TaNbW2 in P2/m by DFT-LDA → density of states within about 0.2 eV of the Fermi level 0.662 states/eV per atom
Ti₃Ge₃S₂O₂ in C2, no. 5 by DFT (PBE) → density of states within about 0.2 eV of the Fermi level 0.610 states/eV per atom
NbMoN₂ in P6₃/mmc, no. 194 by PW91 → density of states within about 0.2 eV of the Fermi level 0.354 states/eV per atom
Mo4AlCP2 in P-3m1 by DFT (r2SCAN) → density of states within about 0.2 eV of the Fermi level 0.687 states/eV per atom
CsBaSb₄ in Pm, no. 6 by revPBE+D3(BJ) → density of states within about 0.2 eV of the Fermi level 0.285 states/eV per atom
HfMoN2 in P-6m2, +2% biaxial strain in the (0001) plane by DFT (r2SCAN) → density of states within about 0.2 eV of the Fermi level 0.597 states/eV per atom, energy relative to the unstrained cell 12.86 meV/atom, mean in-plane stress, positive in tension 9.624 GPa
NiAs-type NiSe by DFT (PBE) → density of states within about 0.2 eV of the Fermi level 0.664 states/eV per atom, Drude plasma energy (mean over directions) 5.159 eV, Drude plasma energy (along c) 6.096 eV, resistivity times mean free path, ρλ (mean over directions) 8.537 10⁻¹⁶ Ω m², resistivity times mean free path, ρλ (along c) 5.932 10⁻¹⁶ Ω m²
CuBi in R-3m, no. 166 by DFT (r2SCAN) → density of states within about 0.2 eV of the Fermi level 0.439 states/eV per atom, mean Fermi velocity 12.46 10⁵ m/s